{"formula": "RuTi", "sg": "Pm-3m, cubic", "case": "manganese substituting for ruthenium", "xc": "r2SCAN meta-GGA", "partial charge on manganese from Bader analysis [e]": -0.78, "Mn magnetic moment [μB]": 0, "defect relaxation volume [Å^3]": -2.5, "nearest Mn–Ti separation [Å]": 2.62, "nearest Mn–Ru separation [Å]": 3.06}
{"formula": "[Ru(OH)4(H2O)2](aq) + C5H8O2 ⇌ [Ru(C5H7O2)(OH)3(H2O)](aq) + 2 H2O", "case": "ligand, in any protonation state: acetylacetonate", "xc": "r²SCAN-D4/SMD//B3LYP-D4 with 12 explicit outer waters", "remark": "not checked against measurements, and ωB97M-V/SMD's mean absolute error on binding constants is 2.5 log units", "log K at 25 °C": 9.5}
{"formula": "(CH3)3CNH2* dissociation to CH3C(CH2)(CH3)NH2* + H* on Cl/Ir(111) with 6.8 Cl atoms/nm²", "case": "supercell area of 1.03 nm²", "xc": "harmonic transition-state theory on r²SCAN+rVV10//rev-vdW-DF2", "remark": "the same calculation in rev-vdW-DF2 missed its lab check on clean surfaces' barriers; may be too fast, as any rise to the separated fragments isn't counted", "log10 of the rate constant of the forward reaction in s⁻¹ at 200 °C": 7.3, "log10 of the rate constant of the forward reaction in s⁻¹ at 300 °C": 8.2, "log10 of the rate constant of the forward reaction in s⁻¹ at 400 °C": 8.8}
{"formula": "antipolar Pbca phase of HfO2 with Y and Mo substituted on 12.5% and 6.25% of the cation sites, respectively", "case": "zero stress, one Hf26Y4Mo2O64 special quasirandom structure (SQS)", "xc": "r²SCAN+rVV10", "remark": "not checked against measurements", "calculated Eg (counting any defect levels) [eV]": 2.0}
{"formula": "amorphous phase of In-Ga-Zn-O with 2:3:1 cation stoichiometry", "case": "Ga atom (bonded to 5 O; 3.97 Å from the defect) at an O vacancy (charge +2; the missing O was bonded to 4 In; nearest metals In at 2.0 Å, In at 2.3 Å, In at 2.3 Å, In at 2.4 Å and Ga at 3.8 Å)", "xc": "LAK on r²SCAN geometries", "remark": "such values missed their lab check; a learned potential made the glass; includes a lasting rearrangement of the glass; the sign means little, as η is near 1", "C_Q(⁷¹Ga) [MHz]": -14.3}
{"formula": "4H-SiC(000-1), with one H on each top C atom", "case": "etch step (*Si)3CH + OH(g) → (*Si)3C• + H2O(g) (OH• taking H), 0.98 nm² cell", "xc": "r²SCAN+rVV10", "remark": "on the hexagonally stacked one of this polytype's two terraces", "zero-point energy correction to the reaction energy, from separated reactants to separated products [eV]": 0.05}
{"formula": "3R-moly disulfide", "sg": "R3m, rhombohedral", "case": "silver substituting for molybdenum", "xc": "HSE06 hybrid DFT", "remark": "less sure for a partly filled d or f shell", "acceptor ionization energy (-/0) [eV]": 0.39, "charge-state transition level (-/0) under the CBM [eV]": 0.91}
{"formula": "aqueous conversion of [Co(C3H4N2)3(H2O)3]²⁺ (octahedral, quartet, ligand bound by 3 ring N, protonated at ring N ×3) to [Co(C3H4N2)3(H2O)3]²⁺ (octahedral, doublet, ligand bound by 3 ring N, protonated at ring N ×3)", "case": "ligand, in any protonation state: imidazole", "xc": "r²SCAN-D4/SMD//B3LYP-D4 with no outer waters", "remark": "not checked against measurements", "standard-state Gibbs free energy change (25 °C) [kJ mol⁻¹]": 9.2}
{"formula": "β-Si3N4(0001) (F: 6.0 nm⁻², NH: 6.0 nm⁻²) plus 5.3 adsorbed HF per nm²", "case": "removal of one surface atom as SiF4(g), 1.50 nm² supercell", "xc": "RPBE//r²SCAN+rVV10", "remark": "not checked against measurements; a rebuilt layer, which a real surface needn't reach; an upper bound", "lowest removal energy found among the sites, with any ligands supplied by the surface [eV]": 0.73}
{"formula": "amorphous In-Ga oxide (In:Ga = 1:2)", "case": "O atom (neighbours Ga at 1.82 Å (which has 4 O), Ga at 1.96 Å (3 O), In at 2.10 Å (5 O); 2.35 Å from the defect) at an O vacancy (charge 0; the missing O was bonded to 1 In and 2 Ga; nearest metals Ga at 1.5 Å, In at 1.9 Å, Ga at 2.4 Å, In at 3.2 Å and Ga at 3.6 Å), 1 eV broadening, energy scale calibrated to ZnO's measured peak", "xc": "r²SCAN with half a core hole", "remark": "such values missed their lab check; a learned potential made the glass", "leading-edge position of the O K-edge XAS at σ_abs = 0.25 Mb [eV]": 531.93, "center of mass of the O K-edge XAS spectrum between 528 and 548 eV [eV]": 538.75, "location of the 1st of 3 maxima in the O K-edge absorption cross-section [eV]": 533.6, "E_peak (O K-edge XAS, 2nd of 3 peaks) [eV]": 537.6, "E_peak (O K-edge absorption, peak 3 of 3) [eV]": 545.8}
{"formula": "amorphous phase of In-Ga-Zn-O with 2:1:3 cation stoichiometry", "case": "O atom (bonded to 2 In and 2 Zn; 3.35 Å from the defect) at an O vacancy (charge +2; the missing O was bonded to 3 In and 1 Zn; nearest metals In at 2.3 Å, In at 2.3 Å, In at 2.4 Å, Zn at 2.8 Å and Zn at 3.3 Å)", "xc": "r2SCAN meta-GGA", "remark": "not checked against measurements; a learned potential made the glass; without the cell's charged background, about 0.2 eV higher per unit of positive charge; with the core hole its sign may differ", "initial-state O 1s core-level binding energy shift relative to the O average in the defect-free film [eV]": -0.05, "ΔEB(O 1s, initial state) with respect to the same site in the defect-free cell [eV]": -0.11}
{"formula": "carbon (C)", "sg": "Fd-3m, cubic", "case": "substitutional chlorine, spin magnetic moments of 2 and 3 μB in charge states +1 and 0, respectively", "xc": "DD-r²SCAN", "remark": "the spin is unsure", "mass-weighted lattice relaxation ΔQ between the +1 and 0 charge states [amu^½ Å]": 1.32, "max. atomic displacement, +1/0 [Å]": 0.14}
{"formula": "Al2O3 on Ge(001)", "case": "O atom (bonded to 1 Al at 1.90 Å and 2 Ge at 1.90 to 1.91 Å; 4.2 Å from the defect's centre; 0.6 Å into the amorphous Al2O3 from the interface) at a Ge dangling bond (backed by three Ge) with N in place of the Ge (charge 0; 1.2 Å into the Ge from the interface) in a stack", "xc": "HSE06 ΔSCF", "remark": "atoms' shifts narrowly missed their lab check; one small model of the interface", "XPS binding-energy shift of O 1s from the same atom's defect-free value [eV]": -0.03}
{"formula": "gas-phase silylation reaction Cu(acac)2 + SiHCl3 ⟶ Cu(SiCl3)(acac) + H(acac)", "case": "Hacac: acetylacetone (enol), acac: acetylacetonate", "xc": "PBE0-D3(BJ)//ωB97X-D3(BJ)", "remark": "not checked against measurements", "H(products) − H(reactants) at 298 K [kJ mol⁻¹]": 90.9}
{"formula": "copper (Cu)", "sg": "Fm-3m, cubic", "case": "ordered substitutional alloy with Zr occupying 1/16 of the Cu sites, Cu15Zr (neutral, Fmmm), loaded in tension along [110] with the transverse and shear stresses relaxed", "xc": "r2SCAN meta-GGA", "transverse strain ε_[001] under an applied tensile strain of 1% [%]": -0.9, "transverse strain ε_[001] under an applied tensile strain of 2.5% [%]": -2.3, "transverse strain ε_[001] under an applied tensile strain of 3.8% [%]": -3.6, "transverse strain ε_[001] under an applied tensile strain of 4.4% [%]": -4.3, "transverse strain ε_[001] under an applied tensile strain of 5% [%]": -5.0, "transverse strain ε_[001] under an applied tensile strain of 6.2% [%]": -6.4}
{"formula": "freestanding (-101)-oriented monoclinic HfO2 (P21/c) thin film with a thickness of 8 cation layers", "case": "3 H2O(ads) per side per cell, cell area 35 Å²", "xc": "one-shot HSE06 on r²SCAN+rVV10 orbitals and geometries", "remark": "this method missed its lab check; sensitive to the arrangement of H; the k-mesh can miss a band edge", "ionisation energy I from bulk Ev (mean of top and bottom faces) [eV]": 7.04}
{"formula": "elemental silicon (Si)", "sg": "Fd-3m, cubic", "case": "S_Si at a Lomer edge dislocation, Burgers vector 1/2⟨110⟩, line along ⟨110⟩, glide plane (001), core structure: 5/7 ring, one defect per 15.4 Å of line", "xc": "r2SCAN meta-GGA", "remark": "the crystal between the cell's cores is strongly sheared", "nearest-neighbour distance of S in the bulk, charge state +1 [Å]": 2.44, "Löwdin atomic charge on S in the bulk (q = +1) [e]": -0.08, "Hirshfeld magnetic moment of S in the bulk in charge state +1 [μB]": 0.06}
{"formula": "gallium zinc oxide (amorphous, 1 Ga per 5 Zn)", "case": "Ga atom (with a share of the trapped electrons; neighbours O at 1.91, 1.97 and 1.97 Å; nearest metal Zn at 2.44 Å; 1.59 Å from the defect) at an O vacancy (charge 0; the missing O was bonded to 1 Ga and 3 Zn; nearest metals Ga at 1.6 Å, Zn at 1.7 Å, Zn at 2.6 Å, Zn at 2.8 Å and Ga at 3.2 Å)", "xc": "HSE06 on r²SCAN geometries", "remark": "such values missed their lab check; a learned potential made the glass", "C_Q(⁷¹Ga) [MHz]": -28.8, "EFG asymmetry parameter η": 0.66}
{"formula": "HfO2/SiO2 on (001) Si0.75Ge0.25 coherently strained to silicon", "case": "Si atom (bonded to 2 H at 1.48 to 1.49 Å, 1 O at 1.64 Å and 1 Ge at 2.38 Å; bonded to the added H; 0.2 Å into the amorphous SiO2 from the Si0.75Ge0.25/SiO2 interface at the channel's lower face) at interstitial H (charge 0; spin moment 1 μB; 1.4 Å into the amorphous SiO2 from the Si0.75Ge0.25/SiO2 interface at the channel's lower face) in a stack", "xc": "HSE06 hybrid DFT", "remark": "one small model of the interface; the alloy is an ordered stand-in", "IAO-derived net atomic charge q(Si) in the ground state [e]": 0.78}
{"formula": "α-cristobalite SiO2(101) slab with 4.9 single Si–OH groups per square nanometer of surface", "case": "reaction O-H* + SiMe3(NHSiMe3) + H2O → O-SiMe3* + SiMe3(NH2) + H2O (first ligand exchange), cell area 1.63 nm²", "xc": "r²SCAN+rVV10", "change in outward dipole moment per cell from the pre-reaction to the post-reaction surface (any gaseous product removed) [e Å]": 0.21}
{"formula": "an α-In2Se3-type monolayer of AlInSe3 (Se-Al-Se-In-Se from the bottom)", "case": "relaxed from a polar start, fourfold metal below and sixfold above", "xc": "r²SCAN+rVV10", "remark": "another form is lower than the polar one", "lattice constant [Å]": 3.913}
{"formula": "RuAl/Hf0.5Zr0.5O2/RuAl capacitor (polar Pca2_1 (001) film, (110) electrodes, short-circuited)", "case": "8 cation monolayers, ordered alloy, CsCl-type RuAl adapted to the film's in-plane lattice, sharp single-domain model, polarization taken relative to cubic fluorite, top interface with 1/2 additional F per outermost cation, polarization pointing from the top interface toward the bottom", "xc": "LDA on r²SCAN+rVV10 geometries", "remark": "not checked against measurements; includes any change in the interface's reconstruction", "energy change from the stoichiometric interface (relative to F2 at 0 K, uncorrected) [eV per F added]": -3.74}
{"formula": "uncovered β-Ga2O3 (010) surface", "case": "ordered monolayer of the phosphonic acid C4H11O3P (R-PO(OH)2 → RPO3H* + H*, R = butyl, H* on a surface anion), coverage 1.46 molecules nm⁻², 1 per surface cell", "xc": "BEEF-vdW on rev-vdW-DF2 geometries", "remark": "this kind of calculation missed its lab check; such changes were mostly too negative; protons moved, so the layer isn't quite the equation's product", "WF shift vs. uncoated substrate (flat-band vacuum-level step) [eV]": -0.41}
{"formula": "indium zinc oxide (amorphous, 1 In per 1 Zn)", "case": "In atom (bonded to 5 O; 3.12 Å from the defect) at interstitial H (charge +1; as a hydroxyl; nearest metals Zn at 2.3 Å, Zn at 2.3 Å, Zn at 2.6 Å, In at 2.6 Å and In at 2.8 Å)", "xc": "LAK on r²SCAN geometries", "remark": "such values missed their lab check, which had only other elements; a learned potential made the glass", "¹¹⁵In quadrupolar coupling constant C_Q [MHz]": 280}